Simulation summary

rearranged form of amorphous Al2O3 with F, then modified (O replaced by 2 F: 0.9 per nm²), recoil ejection of AlF from the surface, kick along the outward surface normal applied to AlF as a unit, bridging ligands included, 3 Al-O, 1 Al-F and 1 F-Al surface bonds, Al 3.95 Å beneath the topmost atom, 1.11 nm² supercell, T = 0 K; r2SCAN molecular dynamics (remark: not checked against measurements; a learned potential made the glass); outward E_kin of AlF after escape (estimate for 27.5 eV recoil): 1.77 eV; outward E_kin of AlF after escape (estimate for 31.51 eV recoil): 7.41 eV